YCuSi (P6₃/mmc)
functional: r2SCAN
ρ(300 K): 46 μΩ cm

Sc₂Os (I4/mmm)
functional: r2SCAN
ρ(300 K): 19 μΩ cm